With DFT (r2SCAN), we obtain for Ge<sub>4</sub>O<sub>24</sub>Ti<sub>3</sub>Zr<sub>5</sub> (space group C2) a theoretical density of 5.64 g/cm^3, an energy above the lowest-energy combination of other phases of 58 meV per atom and an energy of cohesion of 6.46 eV/atom.